crystal & symmetry & system & method & remark & result \\
\hline
Na2TeO4 & Pbcn & holes & r²SCAN + spin-orbit coupling & The holes are so heavy that they may hop rather than move in bands, which the calculation assumes & thermopower S with 1e+18 carriers/cm³ at 900 K 827 uV/K; thermopower S with 1e+19 carriers/cm³ at 900 K 628 uV/K; thermopower S with 1e+20 carriers/cm³ at 900 K 430 uV/K; thermopower S with 1e+21 carriers/cm³ at 900 K 231 uV/K \\
SnMgAg$_2$S$_4$ & P$\bar{4}$2m, No. 111 & - & DFT-r2SCAN & - & electron Fröhlich coupling constant 0.447; electron polaron stabilization energy 16 meV; polaron-renormalized electron effective mass 0.22 m_0; dimensionless Fröhlich hole–phonon coupling constant 0.963; hole polaron binding energy 35 meV; polaron effective mass m$_p$* (holes) 1.3 m_0 \\
AgYSrTe$_2$S & Cmcm, No. 63 & at 600 K & r²SCAN+rVV10 & - & lattice thermal conductivity κ$_L$ 0.89 W/m-K; monoisotopic lattice thermal conductivity 0.89 W/m-K; κ$_{ph}$ with boundary scattering for 100 nm grains 0.74 W/m-K; lattice thermal diffusivity (D$_{lat}$) 0.60 mm²/s; constant-volume heat capacity 1.49 MJ/(m³ K); heat-capacity-weighted anharmonic phonon linewidth as a percentage of frequency 6.4 \\
LaMoO4 & C2/c & at 300 K & r²SCAN+U & - & lattice thermal conductivity κ$_L$ 3.1 W/m-K; monoisotopic lattice thermal conductivity 3.1 W/m-K; κ$_{ph}$ with boundary scattering for 100 nm grains 2.4 W/m-K; lattice thermal diffusivity (D$_{lat}$) 1.3 mm²/s; constant-volume heat capacity 2.37 MJ/(m³ K); heat-capacity-weighted anharmonic phonon linewidth as a percentage of frequency 3.4 \\
Rh$_3$LaSi$_2$ & Imma, No. 74 & - & DFT-r2SCAN & - & Drude plasma energy 2.7 eV; root mean square electron velocity on the Fermi surface 0.54 ×10⁶ m/s; Allen–Dynes logarithmically averaged phonon energy 17 meV; λ-weighted rms phonon frequency √⟨ω²⟩ 25 meV; λ⟨ω²⟩ 77 meV²; phonon energy ħω where cumulative λ(ω) reaches λ/2 15 meV \\
WTiMgBa$_3$O$_9$ & P6$_3$mc, No. 186 & - & DFT-r2SCAN & - & band center of the strongest IR absorption 666 cm⁻¹; intensity of the strongest IR band 2972 km/mol; total infrared intensity 13375 km/mol; highest longitudinal-optic (LO) polar mode frequency 826 cm⁻¹ \\
Sn$_2$Zn$_2$As$_3$P & C2, No. 5 & p-type carriers & HSE06 + spin-orbit coupling & - & (PF/τ)_max (300 K) 8.2 ×10¹⁰ W/(m K² s); (PF/τ)_max (600 K) 30 ×10¹⁰ W/(m K² s); (PF/τ)_max (900 K) 59 ×10¹⁰ W/(m K² s) \\
MoZr$_2$O$_6$ & P$\bar{1}$, No. 2 & - & r²SCAN+U & without LO-TO splitting & highest-frequency Γ mode without LO–TO splitting 778 cm⁻¹ \\
ScBa$_3$Te$_5$ & P6$_3$/mcm, No. 193 & - & r²SCAN + spin-orbit coupling & The undoped crystal's own electrons and holes change the coefficient by 10 μV/K or more up to 10²⁰ per cm³ at 300 K, up to 10²¹ at 600 K and up to 10²¹ at 900 K, and the second set's often at heavier doping and lower temperature too. Those values, of which some even have their sign reversed, hang on the overlap, and on giving electrons and holes the same relaxation time. r2SCAN can close a real gap. HSE06 gives these bands no gap & intrinsic Seebeck coefficient at 300 K -4 uV/K; intrinsic Seebeck coefficient at 600 K 0 uV/K; intrinsic Seebeck coefficient at 900 K 3 uV/K \\
Sr$_3$TeS$_2$ & P$\bar{3}$m1, No. 164 & n-type carriers & HSE06 + spin-orbit coupling & - & thermopower S with 1e+18 carriers/cm³ at 900 K -632 uV/K; thermopower S with 1e+19 carriers/cm³ at 900 K -435 uV/K; thermopower S with 1e+20 carriers/cm³ at 900 K -242 uV/K; thermopower S with 1e+21 carriers/cm³ at 900 K -82 uV/K \\
RhMnBaO$_6$ & P312, No. 149 & - & DFT-r2SCAN & - & phonon free energy at 50 K 66 meV per atom; phonon free energy at 100 K 64 meV per atom; phonon free energy at 200 K 54 meV per atom; phonon free energy at 298 K 36 meV per atom; phonon free energy at 600 K -53 meV per atom; phonon free energy at 1000 K -226 meV per atom \\
testibiopalladite (PdSbTe) & - & - & PBEsol + spin-orbit coupling & - & bulk resistivity at room temperature 30.0 μΩ-cm \\